Simulation summary

We ran MACE-MPA-0 (machine-learned potential) on a (001)-oriented surface of Ca$_2$AsH (P4/nmm) (t$_{film}$ = 8.1 Å) and found that its specific surface energy is 0.66 J m-2.

We ran DFT (r2SCAN) on Cd$_3$Mg$_2$S$_2$Se$_3$ (Cm) and found that its electron band mass is 0.18 m₀.

When an Ag-on-Bi substitution (3-fold site) in laitakarite (Bi$_4$Se$_3$) (substitution level 1/16) is calculated with HSE06+D3(BJ), the calculated E$_{gap}$ (HOMO-LUMO) is 0.000 eV.

When a Fe-on-Mn substitution in GaZnMn$_2$ (Fm$\bar{3}$m) (substitution level 1/16) is calculated with PBEsol+DMFT, the maximum dynamically screened moment of a d shell in the paramagnetic state is 2.657 μB and the maximum instantaneous local moment of a d shell is 3.018 μB.

When a neutral As-on-Fe antisite in ferric arsenate (C2) (24-site supercell) is calculated with DFT (PBEsol), the average nearest-neighbor outward relaxation at the defect site is -0.036 Å and the displacement d$_{max}$ of the most displaced host atom is 0.675 Å.

When neutral C at an interstitial site in GaInMg$_2$Ba (I4mm) (25-site supercell) is calculated with HSEsol, the electronic density of states near the Fermi level (within about 0.4 eV) is 0.414 states/eV per atom.

When a (001)-oriented surface of Al$_2$CuAu$_6$ (Fmmm) (t$_{film}$ = 6.2 Å) is calculated with DFT (r2SCAN), the specific surface energy is 1.07 J m-2.

We ran BLYP+D3(BJ) on a (110)-oriented surface of GaInP$_2$ (Pmc2$_1$) (t$_{film}$ = 10.3 Å) (remark: doubtful: it includes the strain energy of another functional's geometry) and found that its specific surface energy is 0.92 J m-2.

We ran DFT (PBEsol) on Hf2ZnC (P63/mmc) and found that its c$_{33}$ is 218.1 GPa, its c$_{44}$ is 46.30 GPa, its Voigt-Reuss-Hill Poisson ratio ν$_{VRH}$ is 0.277, its speed of sound (longitudinal, polycrystalline) is 4.455 km s⁻¹, its isotropic aggregate V$_S$ is 2.473 km s⁻¹ and its elastic Debye temperature θ$_D$ is 325.8 K.

We ran DFT (r2SCAN) on Zr substituting for Hf in HfTaB4 (P6/mmm) (1 in 4) (remark: doubtful) and found that its electronic density of states near the Fermi level (within about 0.4 eV) is 0.230 states/eV per atom.

We ran hybrid DFT (HSE06) on a (100)-oriented surface of CuTiGeSi (P4/nmm) (t$_{film}$ = 3.6 Å) and found that its electronic density of states near the Fermi level (within about 0.2 eV) is 0.307 states/eV per atom.

When a neutral missing Pt atom in Cu$_3$Pd$_4$Pt (Pmma) (32-site supercell) is calculated with hybrid DFT (HSE06), the electronic density of states near the Fermi level (within about 0.4 eV) is 0.462 states/eV per atom.